Within r2SCAN, NdRe2Si2B [P4/mmm] is found to have an energy of formation of -0.5 eV per atom.
rhombohedral magnesium indium selenide (MgIn2Se4) [R-3m] was studied in r2SCAN, where its electronic permittivity by r2SCAN equals 6.34.
Within r2SCAN+U, monoclinic ZnNiSi2O6 (010) [C2/c] is found to have an ionization potential of 7.2 eV.
Within r2SCAN, the (001) surface of MgAg7Zn4 [Cmmm] is found to have a work function of 4.2 eV.
Ba2GeSe4 [Ama2] was studied in r2SCAN+rVV10, where its net moment equals 0.0 μB per atom.
The (001) facet of orthorhombic yttrium nickel telluride (Y5Ni2Te2) [Cmcm] (no spin) was studied in r2SCAN, where its surface energy equals 0.6 J/m².
orthorhombic AgAsS [Pnma] was studied in r2SCAN, where its volume equals 23 Å³ per atom.
tetragonal CrZrSbO6 [P42nm] was studied in HSE06, where its largest atomic moment equals 2.47 μB, its magnetisation equals 0.00 T and its lead of parallel spins over the best other order equals -2 meV per magnetic atom.